Calculated properties

| Compound | Space group | Case | Method | Remark | Result |
|---|---|---|---|---|---|
| gaseous Ru(C4H6)(CO)3 | - | name: (butadiene)tricarbonylruthenium | ωB97M-V//ωB97X-D3(BJ) | - | Ru 4d character of the added electron's orbital after structural rearrangement of the anion 40 %; C 2p character of the added electron's orbital after structural rearrangement of the anion 27 %; C 2s character of the added electron's orbital after structural rearrangement of the anion 12 %; O 2p character of the added electron's orbital after structural rearrangement of the anion 9 %; excess-electron orbital weight outside the occupied shells of the isolated atoms (rearranged anion) 9 %; r_rms of the excess-electron orbital (rearranged anion) 1.9 Å |
| reduced-density amorphous InGaZnO₄ (ρ = 4.75 g cm⁻³) | - | In atom (bonded to 5 O at 1.97 to 2.47 Å), melt-quench model no. 1, without defects | r²SCAN | such values missed their lab check, which had only other elements; a learned potential made the glass | ¹¹⁵In NQCC (C_Q) -379 MHz; quadrupole asymmetry parameter η 0.82 |
| Ni in place of one W atom 1.2 Å below the Si-terminated tetragonal WSi2(112) surface | - | - | rev-vdW-DF2 | - | height of Ni relative to the top atomic plane of the clean surface -1.48 Å; Ni offset from the lattice site 0.28 Å; nearest Ni–Si separation 2.36 Å; Bader charge on Ni -0.33 e; maximum displacement of the host atoms 0.18 Å |
| dissociative electron ionisation of an isolated POF molecule into PO⁺, atomic fluorine and 2 outgoing electrons | - | - | r2SCAN-D4//ωB97X-D3(BJ) | not checked against measurements | Eth (thermochemical, 0 K) 14.19 eV |
| rutile magnesium fluoride | P4₂/mnm | Ge_Mg defect | HSE06 | - | highest stable defect charge state 2 e; lower limit of the stable charge states -1 e |
| Mo(CO)₆ adsorbate on Mo(111) | - | - | RPBE//rev-vdW-DF2 | the same calculation in rev-vdW-DF2 missed its lab check on binding energies | Gibbs adsorption energy within the harmonic approximation at 200 °C and 10 Pa -0.32 eV; Gibbs adsorption energy within the harmonic approximation at 300 °C and 10 Pa 0.01 eV; Gibbs adsorption energy within the harmonic approximation at 400 °C and 10 Pa 0.33 eV |
| CN adlayer on the Si-terminated NiSi₂ (111) facet | - | supercell area of 1.15 nm² | rev-vdW-DF2 | not checked against measurements | average formation energy per adsorbate at a coverage of 0.9 nm⁻², relative to gas-phase CH₄, NH₃ and H₂ 2.59 eV; average formation energy per adsorbate at a coverage of 3.5 nm⁻², relative to gas-phase CH₄, NH₃ and H₂ 2.73 eV; average formation energy per adsorbate at a coverage of 5.2 nm⁻², relative to gas-phase CH₄, NH₃ and H₂ 2.79 eV; average formation energy per adsorbate at a coverage of 7.8 nm⁻², relative to gas-phase CH₄, NH₃ and H₂ 2.86 eV |
| parallel bilayer of PtS2 on H-MoTe2 in AbA BcA stacking | - | stacking written from the bottom layer up, anion sites capitalized, lattice mismatch fully accommodated by strain | LDA | not checked against measurements | van der Waals gap (distance between facing atomic planes) 2.840 Å; ΔV (top vacuum − bottom vacuum) -534.3 mV; rigid-layer shear mode frequency 25.5 1/cm; layer-breathing phonon frequency with the layers treated as rigid 31.2 1/cm |
| 4H-silicon carbide | - | V_Si-Cl_C complex, 4H polytype, charge +1, spin 1, on the hexagonal site of Si and the quasi-cubic site of C, about Cs symmetry, nucleus: Si with 4 C at 1.83 to 1.91 Å, 1.83 Å from the atom with the most spin, mean of 2 alike | PBEsol on HSE06 geometries | the isotropic part lacks core polarization | isotropic HFCC of ²⁹Si 10.1 MHz; axial component b of the ²⁹Si hyperfine tensor (A∥ = a + 2b) -0.01 MHz |
| beta-Ga2O3 | C2/m | Mn on Ga's site, charge 0, spin 2, on the Ga site with 6 O at a mean 2.00 Å, about C1 symmetry, nucleus: O with 2 Ga at 1.81 to 1.90 Å and 1 Mn at 2.07 Å, 2.07 Å from the atom with the most spin | PBEsol on HSE06 geometries | - | ¹⁷O isotropic hyperfine coupling constant -17.9 MHz; oxygen-17 anisotropic hyperfine constant b, defined by A∥ = a + 2b -2.29 MHz; atomic spin population (Voronoi partitioning) 0.106 electrons |
| trigonal Ta₂N (ditantalum nitride) | P3̄1m | bound O–vacancy pair, with the vacancy on the Ta site, | RPBE on rescaled r2SCAN geometries | not checked against measurements | log10 of the vacancy concentration per host atom required to trap 50% of the O at 100 °C -21.3; log10 of the vacancy concentration per host atom required to trap 50% of the O at 400 °C -12.1; log10 of the vacancy concentration per host atom required to trap 50% of the O at 800 °C -7.8 |
| amorphous MgSiO₃ network | - | reaction Si-O + HF → Si-F + H-O of one molecule with one Si-O bond, average of 3 typical bonds | PBE0-D3(BJ) on r2SCAN+rVV10 geometries | barely checked against measurements; a learned potential made the glass; probably about 0.2 eV too low, to judge by coupled cluster on molecules; the search is unsure in glasses with a metal; many such bonds gave no path; at some sites the attacked bond doesn't fully break; at some sites a higher saddle may lie on the way | ETS (vs. free gas + empty glass) 1.48 eV |
| In-Ga-Zn oxide (amorphous, 10:1:1 metal atomic ratio) | - | O atom (bonded to 3 In; 3.56 Å from the defect) at an O vacancy holding one H (charge -1; as H on metal; the missing O was bonded to 3 In and 1 Zn; nearest metals In at 1.7 Å, In at 2.0 Å, In at 2.3 Å, In at 3.5 Å and In at 3.9 Å) | HSE06 on r2SCAN geometries | such values missed their lab check; a learned potential made the glass; it may ionize in a larger cell; metals trap two of the electrons, and in HSE06 such forms are almost never as stable as charge +1 | nuclear quadrupole coupling constant C_Q of ¹⁷O -5.31 MHz |
| oxygen diffusing through bulk rhodium | - | - | RPBE+D4 | the same calculation in r2SCAN missed its lab check | Arrhenius activation energy for diffusion, including any point-defect formation term 1.44 eV |
| reaction 12/7 Ni2Si(s) + NiCp2(g) → 1/7 Ni31Si12(s) + 15/2 C(s) + 5/2 CH4(g) | - | - | r2SCAN+rVV10//rev-vdW-DF2 | this method missed its lab check, putting depositions too far uphill | electronic energy of reaction -5.51 eV; ΔG_rxn (200 °C, each gas at 1 bar) -6.18 eV; ΔG_rxn (300 °C, each gas at 1 bar) -6.31 eV; ΔG_rxn (400 °C, each gas at 1 bar) -6.43 eV |
| Cu(111) (clean surface) | - | surface Cu atom (bonded to H and 9 Cu, and to Al of the adsorbate; 0.1 Å above the adsorbate-free surface's top heavy atom) beside intact adsorbed AlHMe2, areal coverage of 1.14 per square nanometer | r2SCAN on r2SCAN+rVV10 geometries | - | Cu Bader charge (ground state) -0.09 e; final-state partial charge on Cu from Bader analysis, including the charge of the core hole 0.45 e |